DFT results

Formula; System; Functional; Remark; Result
interstitial H in amorphous In-Mg oxide (In:Mg = 5:1); 145-atom sample no. 2; r²SCAN; "a learned potential made the glass; not checked against measurements"; "mean energy over all O sites relative to the most stable form found, charge +1 1.08 eV; energy standard deviation across all O sites, charge +1 0.44 eV"
V_O in amorphous In-Ga-Zn-O (In:Ga:Zn = 2:1:2 at. ratio); model 1 (161 atoms/cell); r²SCAN; "a learned potential made the glass; not checked against measurements"; all-O-site mean energy relative to the global minimum found, q = +2, each site only locally optimized 1.86 eV